r2SCAN run on Th2NbO5 [I4/m] finished: theoretical VBM–CBM gap = 1.11 eV
r2SCAN run on CdCr2Te4 [Fd-3m] finished: theoretical VBM–CBM gap = 0.16 eV